LAK on r2SCAN geometries run on amorphous phase of InGaZnO4 (270 K/ps quench), Zn atom (bonded to 4 O at 1.90 to 2.08 Å), defect-free, quenched sample 6 (remark: such values missed their lab check; a learned potential made the glass; the sign means little, as η is near 1) finished: zinc-67 quadrupolar coupling C_Q = 29.0 MHz